Crystal & Symmetry & Case & Theory & Remark & Result \\
\hline
a-In–Ga–Zn–O with cation ratio In:Ga:Zn = 1:3:2 & - & Ga atom (bonded to 4 O at 1.82 to 1.89 Å) (the lower in coupling of 2 such), pristine, quenched model 8 & r2SCAN with semicore states & such values missed their lab check; a learned potential made the glass; the sign means little, as η is near 1 & C_Q(⁷¹Ga) -23.4 MHz \\
fluorinated monoclinic HfO₂(1̄11) surface with 18.3 F atoms per nm² & - & recoil ejection of O from the surface, O bonded to 3 Hf atoms of the slab and 1.84 Å lower than the highest atom, initial velocity along the outward normal, 1.31 nm² supercell, T = 0 K & RPBE on r2SCAN geometries & not checked against measurements & rigid dissociation energy for loss of neutral O (no atoms relaxed) 9.03 eV \\
AlN(10-10), with one NH2 on each top Al and one H on each top N & - & C atom (in C4H13N2Si; bonded to 3 H and N; one of 4 alike) of the adsorbed product of the step N-H* + SiH(NMe2)3 → N-SiH(NMe2)2* + HNMe2, coverage 1.08 per nm² & PBEsol ΔSCF on r2SCAN+rVV10 geometries & its lab check passed, but had no case like this; the product may have lower forms & C 1s binding energy (referenced to the vacuum level of the adsorbate-free surface, calibrated to one measured line) 290.06 eV \\
platinum dialuminide & Fm3̄m, no. 225 & fluorite structure, [111] tension at a constant hydrostatic pressure of 8 GPa, other stress components relaxed, stress and strain relative to the hydrostatic state & r²SCAN & past the first instability in r2SCAN & ΔV/V_0 at 22.5% tensile strain 4.1 %; ΔV/V_0 at 25% tensile strain 5.0 %; ΔV/V_0 at 27.5% tensile strain 6.1 %; ΔV/V_0 at 30% tensile strain 7.0 %; ΔV/V_0 at 32.5% tensile strain 8.0 %; ΔV/V_0 at 35% tensile strain 8.9 % \\
α-Al2O3 & R-3c & Hf on Al's site next to interstitial H, net spin 0 μB at charge +2 and 1 μB at charge +1, in a metastable form at charge +2 & HISS & one charge is never the lowest (negative U); the pair isn't bound at some charges; such values missed their lab check & vertical emission energy for radiative electron capture at charge state +2 1.46 eV; vertical absorption energy for exciting an electron from the defect at charge +1 to the conduction band 8.84 eV; photon energy of vertical emission on hole capture at charge +1, if radiative 0.61 eV; vertical valence-band-to-defect transition energy, initial charge +2 7.98 eV \\
NH₃(ad) → NH₂(ad) + H(ad) on Mo(110) with toluene precoverage 1.1 nm⁻² & - & 1.75 nm² of surface per periodic cell & harmonic transition-state theory on optB88-vdW//rev-vdW-DF2 & the same calculation in rev-vdW-DF2 missed its lab check on clean surfaces' barriers & log10 k_f(200 °C) in s⁻¹ 6.1; log10 k_f(300 °C) in s⁻¹ 7.2; log10 k_f(400 °C) in s⁻¹ 7.9; lg(k_rev/s⁻¹) at 300 °C, site-normalised, unit coverages -1.1 \\
F–Si(100)(2×1) with one Si–F bond per dimer atom & - & C atom (in CO2; bonded to 2 O, and to Si of the surface) of reacted CO2 (inserted into a surface Si-Si bond), 0.85 nm⁻² coverage & HSE06 ΔSCF on r2SCAN+rVV10 geometries & not checked against measurements; other products may be lower; less sure, as electrons probably drifted into a level that the hole pulls down & C 1s CLS relative to C coordinated to 2 O in an isolated CO₂ molecule -3.94 eV \\
amorphous In-Ga-Zn oxide (In:Ga:Zn = 1:2:1) & - & Ga atom (bonded to 5 O at 1.88 to 2.00 Å), defect-free, quenched sample 7 & r2SCAN with semicore states & such values missed their lab check; a learned potential made the glass & C_Q(⁷¹Ga) -10.4 MHz \\
organosilicate glass (SiCOH) with CH3/Si = 1 (Si₂₂C₂₂O₃₃H₆₆ model) & - & reaction Si-CH3 + CH3OH → Si-OCH3 + CH4 of one molecule with one Si-CH3 bond, attack on Si bonded to 2 O and 2 C, cleaving one typical 1.86 Å bond to C that carries 3 H and 1 Si, at 110°, 111° and 112° to that bond & transition-state theory on r2SCAN+rVV10 & not checked against measurements; the glass is a bond-switching model; no tunnelling or back reaction & log10(A/s⁻¹) at 900 °C (ZPE term included in A) 12.7 \\
Nb adatom on a free-standing 1T-TiS₂ monolayer containing a single top-layer S vacancy & - & - & RPBE on r2SCAN+rVV10 geometries & the same calculation in r2SCAN+rVV10 missed its lab check; a lower state that displaces an atom of the sheet isn't counted; a site away from the opening is lower & adsorption energy at the most stable site, relative to the isolated atom (positive = bound) 5.29 eV; lowest-energy-site energy with respect to an adatom on the pristine monolayer 0.13 eV \\
scandium-doped InAs (F-43m) with a dopant concentration of 2.8×10²⁰ atoms/cm³ (1.56% of the indium replaced) & - & neutral dopant in a periodic supercell, lattice parameters fixed at undoped r2SCAN+rVV10 values, -43m site symmetry & r²SCAN & not checked against measurements & mean Sc nearest-neighbour bond length 2.625 Å; deviation of the scandium position from the ideal site 0.00 Å; average first-nearest-neighbor (1NN) distance at the host site prior to substitution 2.634 Å \\
a-InZnO (In:Zn = 2:1) & - & H atom (neighbours Zn at 1.81 Å (which has 3 O), In at 1.85 Å (4 O); nearest O at 2.52 and 2.64 Å) at interstitial H (charge -1; as H on metal; nearest metals Zn at 1.8 Å, In at 1.9 Å, Zn at 2.3 Å, Zn at 2.9 Å and In at 3.5 Å) & HSE06 on r2SCAN geometries & such values missed their lab check, which had only other elements; a learned potential made the glass; usually not the lowest form at this charge & ²H quadrupolar coupling constant (C_Q) 0.062 MHz; asymmetry η_Q of the quadrupole coupling tensor 0.22 \\
a-In–Ga–Zn–O with cation ratio In:Ga:Zn = 3:2:1 & - & In atom (with a share of the trapped electrons; neighbours O at 2.05, 2.23, 2.25 and 2.27 Å; nearest metal Ga at 2.84 Å; 1.78 Å from the defect) at an O vacancy with one H 2.0 Å away (charge -1; as H on metal; the missing O was bonded to 3 In and 1 Ga; the metals nearest to the vacant site are Ga at 1.8 Å, In at 1.8 Å, In at 2.2 Å, In at 2.4 Å and Ga at 3.8 Å) & LAK ΔSCF on r2SCAN geometries & not checked against measurements; a learned potential made the glass; it may ionize in a larger cell; metals trap two of the electrons, and in HSE06 such forms are almost never as stable as charge +1; without the cell's charged background, about 0.2 eV higher per unit of positive charge & In 3d core-level shift (CLS) from the mean In binding energy in the pristine film -0.73 eV \\
cobalt & Fm3̄m, no. 225 & (3 1̄ 1) face, vicinal to (100), no surface reconstruction & RPBE on rescaled PBEsol geometries & not checked against measurements & E_surf 2.2 J m-2 \\
protonolysis reaction GeCl₄(g) + HN(CH₃)₂(g) → GeCl₃N(CH₃)₂(g) + HCl(g) & - & - & transition-state theory with Eckart tunneling on CCSD(T)//ωB97X-D3(BJ) & the same calculation in ωB97M-V missed its lab check on rates; its basis overbinds saddles with such heavy atoms, so the barrier is probably too low & log10 of the high-pressure-limit rate constant (cm³ molecule⁻¹ s⁻¹) at 100 °C -17.9; log10 of the high-pressure-limit rate constant (cm³ molecule⁻¹ s⁻¹) at 200 °C -17.2; log10 of the high-pressure-limit rate constant (cm³ molecule⁻¹ s⁻¹) at 300 °C -16.8; log10 of the high-pressure-limit rate constant (cm³ molecule⁻¹ s⁻¹) at 400 °C -16.4 \\
fluorine diffusion along the coincidence-site-lattice interface between rhodium (111) and titanium-terminated TiN(111) & - & coincidence-site match of 16:13 surface cells, θ = 13.9°, TiN strain -0.4%, -0.4% & GGA-PBEsol & the same calculation in r2SCAN missed its lab check; an idealized interface & energy of substitutional F relative to the lowest-energy F configuration there 0.20 eV; excess energy of the F_Rh–V_Rh defect complex over the most favorable F state there 0.93 eV; relative energy of interstitial F, referenced to the most stable F state there 0.00 eV \\
a single Ru adatom on Ta(110) with Mn in a quarter of its top layer & - & - & transition-state theory on PBEsol & not checked against measurements; the clean slab's structure differs between functionals; the added element's arrangement is assumed; the prefactor is assumed, and may be tenfold off & Γ_ex per path for adatom exchange with a surface atom at 25 °C 1.8e+07 s⁻¹; Γ_ex per path for adatom exchange with a surface atom at 100 °C 2e+08 s⁻¹; Γ_ex per path for adatom exchange with a surface atom at 250 °C 3.2e+09 s⁻¹; Γ_ex per path for adatom exchange with a surface atom at 400 °C 1.5e+10 s⁻¹ \\
Rh(cod)Cp adsorbed on Rh(100) & - & cod: 1,5-cyclooctadiene & rev-vdW-DF2 & this method missed its lab check on binding energies & harmonic Gibbs free energy of adsorption at 10 Pa and 200 °C -0.67 eV; harmonic Gibbs free energy of adsorption at 10 Pa and 300 °C -0.39 eV; harmonic Gibbs free energy of adsorption at 10 Pa and 400 °C -0.12 eV \\
C-type yttrium oxide & - & Fe_Y center, charge +1, spin 2, on the Y site with 6 O at a mean 2.28 Å, about Ci symmetry, nucleus: Fe with 6 O at 1.94 to 2.26 Å, part of the defect and with the most spin & PBEsol on HSE06 geometries & transition-metal guests' couplings missed their lab check; the orbital term is left out, and may be large & isotropic ⁵⁷Fe hyperfine coupling constant A_iso -10.6 MHz; anisotropic ⁵⁷Fe hyperfine coupling constant b (A∥ = a + 2b) 3.45 MHz \\
quartz (silica) & P3₂21, no. 154 & (C_Si–S_O) defect complex, charge +1, spin 1/2, about C1 symmetry, nucleus: O with 2 Si at 1.61 Å, 3.29 Å from the atom with the most spin & HSE & - & p-projected spin magnetization within the atom's PAW sphere 0.007 electrons \\
Se-substituted β-Ga₂O₃ (C2/m, Se on Ga sites, Se/(Se+Ga) = 4.17 at.%, 1.6×10²¹ cm⁻³) & - & periodically repeated neutral dopants, site with 4 O neighbors and point symmetry m, r2SCAN lattice constants of the pristine host, no SOC & HSE06 on r2SCAN geometries & not checked against measurements; another form is close in energy, and other methods may prefer it & spin magnetic moment per dopant atom 1 μB; spin magnetic moment at the Se site 0.47 μB; contribution of Se's neighbours to the magnetic moment 0.28 μB \\
Ga in place of one Ti atom 3.1 Å below the Si/Ti-terminated TiSi(210) surface & - & axes b < c < a, Ga relaxes off the site & BEEF-vdW on rescaled rev-vdW-DF2 geometries & the same calculation in rev-vdW-DF2 missed its lab check on pure metals & substitutional impurity formation energy (μ_Ga set by gaseous GaH₃ minus 3/2 H₂, μ_Ti by bulk solid Ti) 1.77 eV; segregation energy E_seg with respect to the same type of site at a depth of 5.1 Å (negative if this site is favoured) -0.45 eV \\
adsorbed layer of O atoms on Al-terminated Ni₂Al₃(101̄1) & - & 1.21 nm² of surface per periodic cell & RPBE//rev-vdW-DF2 & not checked against measurements & mean reaction energy per adsorbate for forming the adlayer from O₂(g), at 0.8 nm⁻² -4.14 eV; mean reaction energy per adsorbate for forming the adlayer from O₂(g), at 2.5 nm⁻² -4.15 eV; mean reaction energy per adsorbate for forming the adlayer from O₂(g), at 4.1 nm⁻² -4.05 eV \\
wurtzite ZnO & P63mc & Cu on Zn's site next to Na on Zn's site, charge -1, spin 1/2, about Cs symmetry, nucleus: O with 1 Cu at 1.86 Å, 2 Zn at 1.92 Å and 1 Na at 2.22 Å, 1.86 Å from the atom with the most spin & DD-PBE0 on HSE06 geometries & - & a_iso(¹⁷O) -30.1 MHz; anisotropic ¹⁷O hyperfine coupling constant b (A∥ = a + 2b) -18.8 MHz; ¹⁷O nuclear quadrupole coupling e²Qq/h 4.15 MHz; Voronoi atomic spin population ρ 0.109 electrons \\